First-principles data

wz-ZnO:Li,Y with 4.17% Li and 4.17% Y as percentages of all cation sites, 0 GPa, Zn₄₄Li₂Y₂O₄₈ quasirandom supercell, single configuration, one polar domain / DFT (PBEsol) (remark: not checked against measurements) / stiffness matrix element C11: 188 GPa / stiffness matrix element C12: 115 GPa / stiffness matrix element C13: 104 GPa / stiffness matrix element C33: 184 GPa / stiffness matrix element C44: 34 GPa
near-interface oxygen vacancy in a-HfO₂/a-InGa₃Zn₂O₈, at a depth of 5.0 Å in amorphous InGa₃Zn₂O₈ from interface 2, with 2 Ga and 1 In nearest neighbors / hybrid DFT (HSE06) (remark: one site in one model; a nearby site is lower; a lower state of another sort isn't counted; includes a wider rearrangement of the stack; not converged with the cell's size; a lower structure may be missing; this method missed its lab check) / effective Hubbard correlation energy U of the defect at charge +1: -2.33 eV